Calculated properties

BiO3Tl3 (No. 2); r2SCAN+rVV10; shear modulus: 10 GPa; Young's modulus: 26 GPa